Calculated properties

formula, space group, case, theory, result
hexagonal MgO2Zn, P-6m2, "ε_biax = -1.5% in the (10-10) plane, all other strains zero", DFT-PBEsol, lowest optical phonon at the zone centre (negative if imaginary) 198.8 cm⁻¹; mean electronic relative permittivity 3.857; long-wavelength refractive index (mean over directions) 1.964
Ag2ClBr, R-3m, "+3% biaxial strain in the (0001) plane, other dimensions held", GFN1-xTB (tight binding), computed smallest direct gap 1.811 eV
orthorhombic MgGeP2 (magnesium germanium diphosphide), Pna21, -, vdW-DF-cx, hole mass (harmonic mean over directions) 0.324 m_e
PbSi3C4, P3m1, -, TASK, computed smallest direct gap 1.463 eV
monoclinic GaO3Sc, C2/m, -, DFT-PBE, computed smallest direct gap 3.867 eV
monoclinic Mo2SeTa2Te7, Pm, -, r²SCAN+rVV10, energy of formation -0.40 eV per atom
hexagonal Au2Li, P6/mmm, -, PET-OMat-S (machine-learned potential), elastic constant C11 106.8 GPa; elastic constant C12 113.0 GPa; elastic constant C13 28.10 GPa; elastic constant C33 189.0 GPa; elastic constant C44 -1.03 GPa
tetragonal O6Sr2TiZr, I4/m, "ε_biax = +1.5% in the (001) plane, all other strains zero", DFT-PBE, mean distance to the nearest neighbour 2.143 Å; shortest distance from Zr to its first shell of neighbours 2.100 Å; longest distance from Zr to its first shell of neighbours 2.121 Å
CuAu-type GaInP2, -, -, DFT-PBEsol, elastic constant C33 113.3 GPa; elastic constant C44 52.48 GPa; Poisson's ratio (Hill average) 0.270; Vickers hardness (empirical estimate) 6.114 GPa; longitudinal speed of sound in a polycrystal 5.332 km/s; transverse speed of sound in a polycrystal 2.993 km/s
ZrTiVN3, P3m1, "+1.6% uniaxial strain along [1-100], other dimensions held", PET-OMAD-S (machine-learned potential), "energy relative to the unstrained cell 3.050 meV/atom; uniaxial stress, positive in tension 6.165 GPa"
hexagonal CoRh, P-6m2, (0001)-plane biaxial strain: +1%, DFT (LDA), density of states within about 0.2 eV of the Fermi level 1.612 states/eV per atom; mean Fermi velocity 2.815 10⁵ m/s; spin polarisation near the Fermi level 20.56 %; largest spin moment on one atom 1.493 μB
orthorhombic Hf2O8SiZr, Amm2, -, PET-OMAD-S+D3(BJ) (machine-learned potential), volume 10.4 Å³ per atom
Si2N2O, Cmc21, -, SCAN, hole mass (harmonic mean over directions) 2.362 m_e
trigonal Al2InN3, P3m1, constrained to the GaAl2N3 lattice, DFT-PBEsol, mean electronic relative permittivity 5.435
SrSbP, P4/nmm, -, LAK, volume 30.1 Å³ per atom
Y3AlO6, R3, -3.6% uniaxial strain along [11-20], revPBE, computed smallest direct gap 5.013 eV